Simulation summary

- lone Al atom on a free-standing 1H-MoS2 sheet, one layer thick, with Re substituting for one Mo: r2SCAN+rVV10 (remark: not checked against measurements) permeation barrier across the sheet, referenced to the landing site 2.67 eV
- single Au atom on unsupported 1H-phase MoTe2 monolayer with one substitutional O at an upper-face Te site: r2SCAN+rVV10 (remark: not checked against measurements) ΔE‡ for downward passage through the sheet, relative to the landing site on the upper face 1.48 eV, through-sheet diffusion barrier from below, starting at the landing site 1.54 eV
- one Nb atom on free-standing monolayer 1H-WS2 with a vacancy of one W and three of its S neighbours (cut from the upper face): rev-vdW-DF2 on r2SCAN+rVV10 geometries (remark: not checked against measurements; leaving the opening costs more) ΔE‡ for downward passage through the sheet, relative to the landing site on the upper face 0.02 eV, through-sheet diffusion barrier from below, starting at the landing site 0.81 eV
- one Sb atom on free-standing graphene with a six-atom hole (one ring): RPBE on r2SCAN+rVV10 geometries (remark: not checked against measurements; the saddle is unconfirmed; leaving the opening costs more) permeation barrier across the sheet, referenced to the landing site 0.14 eV
- one Li atom on ideal, vacancy-free freestanding monolayer graphene: HSE06+rVV10 on r2SCAN+rVV10 geometries (remark: not checked against measurements) permeation barrier across the sheet, referenced to the landing site 7.54 eV
- one Ru atom on free-standing monolayer 1H-MoS2 with a 21.8° tilt boundary of pentagons and heptagons, with S-S bonds: rev-vdW-DF2 on r2SCAN+rVV10 geometries (remark: not checked against measurements; a trap on the path costs more to leave; assumes that the spin changes freely; leaving the opening costs more) permeation barrier across the sheet, referenced to the landing site 0.30 eV
- single Ir atom on free-standing graphene with a double vacancy in its 555-777 reconstruction: rev-vdW-DF2 on r2SCAN+rVV10 geometries (remark: not checked against measurements) permeation barrier across the sheet, referenced to the landing site 1.83 eV
- Au/h-BN (one Au atom, pristine unsupported monolayer): HSE06+rVV10 on r2SCAN+rVV10 geometries (remark: not checked against measurements) permeation barrier across the sheet, referenced to the landing site 8.59 eV
- single fluorine atom on a perfect, unsupported monolayer of hexagonal BN: RPBE-D3(0) on r2SCAN+rVV10 geometries (remark: r2SCAN+rVV10 missed the one such barrier measured; bonds of the sheet break open; the atom probably desorbs more easily than it passes; partly strain, at r2SCAN+rVV10's lattice constant) activation energy for crossing the sheet from the site where it lands 5.37 eV
- one Ru atom on ideal, vacancy-free freestanding monolayer graphene: r2SCAN+rVV10 (remark: not checked against measurements) permeation barrier across the sheet, referenced to the landing site 7.67 eV
- one copper atom on an unsupported 1H-phase TaS2 monolayer with one sulfur vacancy on the upper side: r2SCAN+rVV10 on rev-vdW-DF2 geometries (remark: not checked against measurements; noisy, as this method makes the sheet falsely magnetic) ΔE‡ for downward passage through the sheet, relative to the landing site on the upper face 2.61 eV, through-sheet diffusion barrier from below, starting at the landing site 2.43 eV
- single Ni atom on freestanding 1T-HfS2 monolayer with one S vacancy in the top S layer: rev-vdW-DF2 on r2SCAN+rVV10 geometries (remark: not checked against measurements) ΔE‡ for downward passage through the sheet, relative to the landing site on the upper face 1.54 eV, through-sheet diffusion barrier from below, starting at the landing site 1.53 eV
- Na adatom on free-standing graphene with a hexavacancy (one six-membered ring missing) whose 6 rim atoms are replaced by O: r2SCAN+rVV10 (remark: not checked against measurements; the atom falls into the opening, which then holds it; leaving the opening costs more) permeation barrier across the sheet, referenced to the landing site 0.00 eV
- Al adatom on a free-standing 1T-SnS2 monolayer with a nearest-neighbour S divacancy across the layer, one vacancy in the top and one in the bottom face: HSE06+rVV10 on r2SCAN+rVV10 geometries (remark: not checked against measurements; a trap on the path costs more to leave) permeation barrier across the sheet, referenced to the landing site 1.47 eV
- one Rh atom on free-standing graphene with a single C vacancy, at 6% biaxial tension: RPBE on r2SCAN+rVV10 geometries (remark: not checked against measurements; leaving the opening costs more) permeation barrier across the sheet, referenced to the landing site 1.58 eV
- one Pt atom on unsupported monolayer h-BN with one missing B atom: HSE06+rVV10 on r2SCAN+rVV10 geometries (remark: not checked against measurements; leaving the opening costs more) permeation barrier across the sheet, referenced to the landing site 1.38 eV
- one W atom on free-standing pristine monolayer 1H-MoS2, at 4% biaxial tension: rev-vdW-DF2 on r2SCAN+rVV10 geometries (remark: not checked against measurements) permeation barrier across the sheet, referenced to the landing site 1.70 eV
- Sb (single atom) / free-standing pristine 1L 1T-PtS2: RPBE on r2SCAN+rVV10 geometries (remark: not checked against measurements) permeation barrier across the sheet, referenced to the landing site 2.84 eV
- single Fe atom on freestanding 1H-MoSe2 monolayer with two adjacent Se column vacancies (four Se atoms missing): RPBE on r2SCAN+rVV10 geometries (remark: not checked against measurements; leaving the opening costs more) permeation barrier across the sheet, referenced to the landing site 0.45 eV, through-sheet diffusion barrier from the deepest site 0.47 eV
- Au adatom on a free-standing 1T-HfSe2 monolayer with a nearest-neighbour Se divacancy across the layer, one vacancy in the top and one in the bottom face: rev-vdW-DF2 on r2SCAN+rVV10 geometries (remark: not checked against measurements; the empty opening is metastable; leaving the opening costs more) permeation barrier across the sheet, referenced to the landing site 0.89 eV
- Cr adatom on a free-standing 1T-HfS2 monolayer with a nearest-neighbour S divacancy across the layer, one vacancy in the top and one in the bottom face: rev-vdW-DF2 on r2SCAN+rVV10 geometries (remark: not checked against measurements) permeation barrier across the sheet, referenced to the landing site 1.51 eV
- one Sb atom on free-standing monolayer 1H-MoSe2 with one Mo vacancy: RPBE on r2SCAN+rVV10 geometries (remark: not checked against measurements; the top is a crossing of two electronic states; a trap on the path costs more to leave; assumes that the spin changes freely; leaving the opening costs more) permeation barrier across the sheet, referenced to the landing site 1.21 eV
- one Co atom on free-standing graphene with a four-atom hole (one C and its three neighbours) whose 6 rim atoms each carry one H: RPBE on r2SCAN+rVV10 geometries (remark: not checked against measurements; leaving the opening costs more) permeation barrier across the sheet, referenced to the landing site 0.83 eV
- one Bi atom on free-standing graphene with a divacancy whose 4 rim atoms are replaced by N: rev-vdW-DF2 on r2SCAN+rVV10 geometries (remark: not checked against measurements) permeation barrier across the sheet, referenced to the landing site 3.68 eV